First-principles data

Crystal, Symmetry, Theory, Remark, Result, experimental value
LiPd6Si4, "P-6m2, No. 187", DFT-r2SCAN, -, principal EFG component Vzz at the Li site -0.03 ×10²¹ V/m², -
ScTiAl2, "P4/mmm, No. 123", DFT-r2SCAN, -, real part of the dielectric constant at a wavelength of 633 nm 0.82; dielectric loss factor ε″ at 633 nm wavelength 20, -
K2PrBr5, "Pnma, No. 62", r²SCAN+rVV10, -, bulk modulus B 21 GPa, -
Rh4AsP, "P4/mmm, No. 123", DFT-r2SCAN, -, interband contribution to ε2 at 3 eV 8.2; interband contribution to ε2 at 5 eV 11, -
Zr6PtSb2, P-62m, DFT-r2SCAN, -, principal EFG component Vzz at the Sb site 1.85 ×10²¹ V/m²; antimony electric field gradient (EFG) asymmetry parameter 0.00; magnitude of CQ(Sb) 24.3 MHz; frequency of the uppermost Sb NQR line 7.28 MHz, -
ZrNb3O6, R-3, DFT-r2SCAN, -, linear pressure coefficient of Eg -9.9 meV/GPa; calculated volume deformation potential of the band gap aV 1.46 eV; bulk modulus 147 GPa, -
La3As2Te, "P-3m1, No. 164", r²SCAN+rVV10, -, interband contribution to ε2 at 0.5 eV 31; interband contribution to ε2 at 0.75 eV 7.0; interband contribution to ε2 at 1 eV 2.1; interband contribution to ε2 at 1.25 eV 0.98; interband contribution to ε2 at 1.5 eV 0.52; interband contribution to ε2 at 2 eV 3.7, -
CuPt2F12, "P-1, No. 2", r²SCAN+rVV10, -, elastic tensor component C24 -0.9 GPa; elastic tensor component C25 -1.5 GPa; elastic tensor component C26 0.8 GPa; elastic tensor component C34 2.1 GPa; elastic tensor component C35 -0.7 GPa; elastic tensor component C36 -0.1 GPa, -
Mg3Ag7Zn2, I4/mmm, DFT-r2SCAN, -, silver 4d occupation number per atom 9.9; occupied Ag 4d band center relative to the Fermi level -5.27 eV; zinc 3d occupation number per atom 10; occupied Zn 3d band center relative to the Fermi level -7.71 eV, -
Zr3Ti2TaN6, "C2/m, No. 12", DFT-r2SCAN, -, interband contribution to ε2 at 0.5 eV 70; interband contribution to ε2 at 0.75 eV 23; interband contribution to ε2 at 1 eV 10; interband contribution to ε2 at 1.25 eV 6.2; interband contribution to ε2 at 1.5 eV 4.6; interband contribution to ε2 at 2 eV 3.2, -
CaYAgGe, "F-43m, No. 216", DFT-r2SCAN, -, CIE 1976 lightness 73; CIE 1976 a* coordinate 3; color parameter b* -10; chroma in the CIE L*a*b* colour space 11, -
Zr4PdCu3, Pmm2, DFT-r2SCAN, -, heat of formation -0.26 eV/atom, -
Cu2Au6Al, "Fmmm, No. 69", DFT-r2SCAN, -, heat of formation -0.15 eV/atom, -
KNaPuCl6, P-31c, r²SCAN+U, -, average Bader volume per K atom 22.5 Å^3; average Bader volume per Na atom 9.3 Å^3; average Bader volume per Pu atom 18.0 Å^3; average Bader volume per Cl atom 37.1 Å^3, -
CsNaU2O7, "P4/mmm, No. 123", DFT-r2SCAN, -, heat of formation -2.98 eV/atom, -
HfRh2P2, "P-3m1, No. 164", DFT-r2SCAN, "metallic, and in good metals electrons carry most of the heat", B/G 2.56; longitudinal acoustic velocity 5.54 km/s; transverse elastic wave velocity vt 2.81 km/s; average acoustic velocity 3.15 km/s; Debye temperature θD 376 K; minimum lattice contribution to the thermal conductivity 1.0 W m-1 K-1, -
HfNb2Si2, "P4/mbm, No. 127", DFT-r2SCAN, -, real part of the dielectric constant at a wavelength of 633 nm 4.4; dielectric loss factor ε″ at 633 nm wavelength 23, -
Y3RuIn3Ge2, "P-62m, No. 189", DFT-r2SCAN, -, yttrium 4d occupation number per atom 2.0; occupied Y 4d band center relative to the Fermi level -2.39 eV; ruthenium 4d occupation number per atom 7.5; occupied Ru 4d band center relative to the Fermi level -1.65 eV; indium 5s occupation number per atom 1.0; occupied In 5s band center relative to the Fermi level -6.14 eV, -
BaSrPd2P2, "P-3m1, No. 164", DFT-r2SCAN, -, Ba 5d PDOS at EF (states/eV/Ba atom) 0.21; Sr 4d PDOS at EF (states/eV/Sr atom) 0.23; Pd 4d PDOS at EF (states/eV/Pd atom) 0.46; P 3p PDOS at EF (states/eV/P atom) 0.73, -
Y2Pd3Ga4, "Cmce, No. 64", DFT-r2SCAN, -, bare conduction-electron plasma energy Ep 3.23 eV; smallest eigenvalue of the unscreened plasma frequency tensor 2.82 eV; lowest bulk plasmon energy 13.71 eV; quasi-static Q_LSPR (−ε1/ε2) at 633 nm 0.69; solar energy absorption of an opaque layer 35 %; luminous transmittance T_lum for a 10 nm thin film 35 %, -
Ta6NiRu, "Pm-3, No. 200", DFT-r2SCAN, -, interband contribution to ε2 at 0.5 eV 86; interband contribution to ε2 at 0.75 eV 64; interband contribution to ε2 at 1 eV 55; interband contribution to ε2 at 1.25 eV 52; interband contribution to ε2 at 1.5 eV 52; interband contribution to ε2 at 2 eV 40, -
potassium tetrabromoplatinate, "P4/mmm, No. 123", r²SCAN+rVV10, -, heat of formation -1.27 eV/atom, formation enthalpy -915 kJ/mol (298 K)
Sr3Ni6Sb4P2, Immm, DFT-r2SCAN, -, distance between the nearest nickel and phosphorus atoms 2.14 angstrom; distance between the nearest nickel and antimony atoms 2.49 angstrom; distance between the nearest strontium and nickel atoms 3.13 angstrom, -
Li2Cu2NpSe4, C2/m, r²SCAN shifted to the HSE06 gap, -, long-wavelength refractive index 2.78; high-frequency dielectric constant 7.71; refractive index n (λ = 589 nm) 3.31; Δn(λ → ∞) 0.393; Δn(589 nm) 0.844; direct absorption onset at α = 1 μm⁻¹ 1.40 eV, -